Simulation summary

formula; symmetry; system; theory; result
Ga2GeO5; Pnnm; substitutional selenium impurity at the oxygen site (site 2 of 4), 1 in 20; GGA-PBEsol; substitution energy 3.8 eV
epsilon-indium monoselenide; P-6m2; substitutional rhenium impurity at the selenium site (site 1 of 2), 1 in 16; rVV10; "net spin moment of the cell 3 μB; largest spin moment on one atom 2.210 μB"